orthorhombic aluminum oxide chloride (AlOCl) (Pmmn), free-standing 2D crystal, 2-layer-thick film by LDA → cleavage energy Ecl 0.15 J/m^2
TiBr3 (R-3), neutral O interstitial, 32-atom cell by PBE+D3(BJ) → maximum change in position of a host atom 1.478 angstrom
chalcopyrite magnesium silicon nitride, neutral V_Si, 32-atom host supercell, chemical potentials taken from the elemental phases by PET-OMat-S (machine-learned potential) → formation energy E_f 11.02 eV
trigonal Sc2Ge2Te5 (P-3m1), Sb_Te (next to 6 Ge), on 1 of 20 sublattice sites by LDA (remark: doubtful: it includes the strain energy of another functional's geometry) → substitution energy E_sub 0.55 eV
monoclinic IrCoSi2(001) surface (P21), 9.2 Å thick layer by PBE → workfunction 4.65 eV
MnP-type platinum monogermanide(010) surface, 9.2 Å thick layer by r2SCAN → surface formation energy 1.30 J/m^2
cadmium(II) selenide (CdSe), (110)-oriented film, ca. 8 Å thick, outermost selenium exchanged for sulfur by r2SCAN → ionization potential 5.43 eV
trigonal In4P3Sb (P3m1) by HSE06 (remark: doubtful: the step to a band edge, which was taken from another method's bands, may not hold here) → computed energy gap between occupied and unoccupied states 0.000 eV
rhombohedral AlB3P2As2(11-20) surface (R3m), 8.5 Å thick layer by LDA → mean nearest-neighbour distance 1.998 angstrom, vertical distance between the film's topmost and bottommost nuclei 8.025 angstrom, shortest nearest-neighbor distance 1.887 angstrom
BiSbSe3, neutral V_Bi in a sheet, 35-atom host supercell, chemical potentials taken from the elemental phases by revTPSS (remark: doubtful: it includes the strain energy of another functional's geometry) → formation energy E_f 3.05 eV
α-PbO2-type germanium oxide (Pbcn), Ag_Ge, x_Ag = 25% by PBE+D3 (remark: doubtful: the moment doesn't fit the electron count, so bands are partly filled on this k-mesh) → total spin moment per cell 0.868 μ_B, maximum local spin moment 0.286 μ_B
Ga2SeS, free-standing 2D crystal by HSE06@PBE (remark: doubtful) → ionization potential 6.25 eV
tetragonal YScInN3(110) surface (I4mm), 4.7 Å thick layer by SevenNet-0 (machine-learned potential) → surface formation energy 0.81 J/m^2
W4Se5Te3 (Pm), neutral W-on-Te antisite (site 2 of 3), 24-atom cell by LDA → computed widest band gap in the vicinity of the Fermi level 0.305 eV, computed energy gap between occupied and unoccupied states 0.000 eV
L21 Co2FeSi, Ru_Fe, on 1 of 8 sublattice sites by PBEsol → maximum local spin moment 2.733 μ_B
MoW3 (Fm-3m) by EAM (force field) → mixing enthalpy (reference states: Mo and W, both in space group Im-3m) 9.308 meV per atom
orthorhombic TiC2O6 (C222) by PBEsol → volume 11.4 Å³ per atom
orthorhombic Ta2VC3(001) surface (Immm), 4.6 Å thick layer by PBEsol → mean nearest-neighbour distance 2.119 angstrom, vertical distance between the film's topmost and bottommost nuclei 3.020 angstrom, shortest nearest-neighbor distance 2.082 angstrom
trigonal trimagnesium diphosphide (Mg3P2) (P-3m1), (11-20) surface plane, 6.2 Å thick layer by PBEsol+D3 → computed band gap Eg 0.68 eV [expt.: bulk Mg3P2 (Ia-3): band gap 1.6 eV (approximate value)]
tetragonal TiRuO4(110) surface (I41md), 9.3 Å thick layer by PBEsol → workfunction 6.33 eV
indium monoantimonide (InSb), (110)-oriented film, ~14 Å thick by HSE06 → EA 3.62 eV
monoclinic Ga3Al5Sb2As6 (Cm) by r2SCAN → heat of formation -0.46 eV atom⁻¹
trigonal InGaN2(11-20) surface (P3m1), 10.1 Å thick layer by RPBE → EA 4.17 eV
HfTi3O8 (Immm), neutral Ti vacancy (site 2 of 2), 36-atom cell by PBE (remark: doubtful: the cell, or its vacuum, may be too small for this result) → average outward breathing displacement of the defect's nearest neighbours 0.212 angstrom, maximum change in position of a host atom 0.219 angstrom